{"compound": "In6TeO12", "space_group": "R-3", "method": "DFT (r2SCAN)", "hydrogenic donor binding energy [meV]": 16.2, "donor Bohr radius [Å]": 30.2, "static dielectric constant for point-charge screening": 14.7}